With r²SCAN+D3(BJ), we obtain for AgCaSeBr (space group #166) a lowest q = 0 optical phonon frequency ν_opt (minus sign if imaginary) of 38.07 cm^-1. With HSE06+D3, we obtain for MgGeO3 (space group P21/m) (+2.4% biaxial strain in the (001) plane) a lowest q = 0 optical phonon frequency ν_opt (minus sign if imaginary) of 86.85 cm^-1. Calculations on Al4AuPt5Ca2 (space group #65) with r2SCAN yield a lowest q = 0 optical phonon frequency ν_opt (minus sign if imaginary) of 25.87 cm^-1. With PBEsol, we obtain for InTa3 (space group #123) (-2.4% biaxial strain in the (100) plane) a lowest q = 0 optical phonon frequency ν_opt (minus sign if imaginary) of 109.3 cm^-1. Calculations on Pb3ZnSe4 (space group P4/mmm) with r2SCAN yield a lowest q = 0 optical phonon frequency ν_opt (minus sign if imaginary) of -122.1 cm^-1. Calculations on Ti4O (space group Pm-3m) (on the lattice of Zr4O) with r2SCAN yield a lowest q = 0 optical phonon frequency ν_opt (minus sign if imaginary) of 20.40 cm^-1. Calculations on PdFe4Cr (space group #216) with PET-OMat-S (machine-learned potential) yield a lowest q = 0 optical phonon frequency ν_opt (minus sign if imaginary) of 112.8 cm^-1. With r2SCAN, we obtain for AlGaAsSb (space group #25) (-1.5% biaxial strain in the (001) plane) a lowest q = 0 optical phonon frequency ν_opt (minus sign if imaginary) of 75.60 cm^-1, an orientation-averaged phonon thermal conductivity at 300 K of 39.83 W/(m·K) and an orientation-averaged phonon thermal conductivity at 300 K for isotopically pure material of 40.57 W/(m·K). Calculations on Hg7MgSSe7 (space group #156) with PET-OMAD-S (machine-learned potential) yield a lowest q = 0 optical phonon frequency ν_opt (minus sign if imaginary) of 11.84 cm^-1. With PBEsol+D3(BJ), we obtain for ZnMg7Ge4 (space group #215) a lowest q = 0 optical phonon frequency ν_opt (minus sign if imaginary) of 90.39 cm^-1. With r2SCAN, we obtain for TiPSe (space group #71) (on the lattice of ZrPSe) a lowest q = 0 optical phonon frequency ν_opt (minus sign if imaginary) of 113.5 cm^-1. Calculations on Ag5Co (space group #65) with PET-OMat-S (machine-learned potential) (remark: not the ground state) yield a lowest q = 0 optical phonon frequency ν_opt (minus sign if imaginary) of 90.36 cm^-1. With PBEsol, we obtain for AlGaSc3N5 (space group #160) (-3% uniaxial strain along [0001]) a lowest q = 0 optical phonon frequency ν_opt (minus sign if imaginary) of 67.29 cm^-1, an average high-frequency dielectric constant of 6.445, an isotropically averaged refractive index n(λ → ∞) of 2.539 and a Δn (n_e − n_o) of -0.047. Calculations on full-Heusler SnCo2Mn (+3.38% shear strain between [110] and [001]) with HSE12s (remark: doubtful) yield a lowest q = 0 optical phonon frequency ν_opt (minus sign if imaginary) of 148.1 cm^-1. Calculations on ZrTi2Pt3Si3 (space group P3m1) (+2% biaxial strain in the (0001) plane) with PBEsol yield a lowest q = 0 optical phonon frequency ν_opt (minus sign if imaginary) of 71.35 cm^-1, an average high-frequency dielectric constant of 17.93 and an isotropically averaged refractive index n(λ → ∞) of 4.234. With r2SCAN, we obtain for Mo3W2 (space group #139) a lowest q = 0 optical phonon frequency ν_opt (minus sign if imaginary) of 109.5 cm^-1, a ρ_ab (phonon-limited, 300 K) of 5.689 μΩ cm, an e-ph resistivity at 300 K (I ∥ c) of 6.167 μΩ cm, a λ of 0.355 and a mean free path of electrons at 300 K of 14.42 nm. With EAM (force field), we obtain for Pd2Mo (space group #71) a lowest q = 0 optical phonon frequency ν_opt (minus sign if imaginary) of 87.43 cm^-1. Calculations on full-Heusler Co2FeGe (+1.2% uniaxial strain along [110]) with SevenNet-0 (machine-learned potential) yield a lowest q = 0 optical phonon frequency ν_opt (minus sign if imaginary) of 85.52 cm^-1. With PBEsol, we obtain for Fr2CuAgTiS4 (space group C222) a lowest q = 0 optical phonon frequency ν_opt (minus sign if imaginary) of 23.37 cm^-1, an average high-frequency dielectric constant of 5.631 and an isotropically averaged refractive index n(λ → ∞) of 2.373. With PBEsol, we obtain for Al4GeHfO10 (space group Amm2) a lowest q = 0 optical phonon frequency ν_opt (minus sign if imaginary) of 121.9 cm^-1, an average high-frequency dielectric constant of 3.541 and an isotropically averaged refractive index n(λ → ∞) of 1.882. With HSE06, we obtain for Ta2Si (space group P-3m1) (-3% biaxial strain in the (10-10) plane) a lowest q = 0 optical phonon frequency ν_opt (minus sign if imaginary) of 125.8 cm^-1. With r2SCAN, we obtain for Ag2GeTe2O (space group #36) a lowest q = 0 optical phonon frequency ν_opt (minus sign if imaginary) of 23.30 cm^-1. Calculations on pyrite PtN2 (-1.5% uniaxial strain along [001]) with r2SCAN yield a lowest q = 0 optical phonon frequency ν_opt (minus sign if imaginary) of 181.8 cm^-1, an average high-frequency dielectric constant of 17.26 and an isotropically averaged refractive index n(λ → ∞) of 4.154. Calculations on Zn2Cu2LaBa (space group #164) with PBEsol yield a lowest q = 0 optical phonon frequency ν_opt (minus sign if imaginary) of 54.55 cm^-1, a ρ_ab (phonon-limited, 300 K) of 23.18 μΩ cm, an e-ph resistivity at 300 K (I ∥ c) of 62.60 μΩ cm, a λ of 0.488 and a mean free path of electrons at 300 K of 5.307 nm.